Computed values

Task: estimate the LAK on r²SCAN geometries result for a Ga atom (bonded to 5 O; 2.00 Å from the defect) at an O vacancy (charge 0; the missing O was bonded to 4 Ga; nearest metals Ga at 2.0 Å, Ga at 2.1 Å, Ga at 2.3 Å, Ga at 2.3 Å and Ga at 3.1 Å) in amorphous Ga2O3 (remark: such values missed their lab check; a learned potential made the glass; the sign means little, as η is near 1).
Answer: ⁷¹Ga quadrupole coupling C_Q (eQV_zz/h) 19.3 MHz

Q: What does RPBE give for a Si dangling bond (backed by three C) near the interface of SiO2 on the polar faces of 4H-SiC (0.8 Å into the 4H-SiC from interface 1, the Si face, (0001), of 4H-SiC against SiO2, total charge 0, reaction: Si-H + H′2 → Si-H′ + HH′) (remark: one path at one site in one model; an end point may not be fully relaxed; the reactants have a lower arrangement; the products have a lower arrangement; the same calculation in HSE06 missed its lab check)?
A: The reaction energy is 0.00 eV.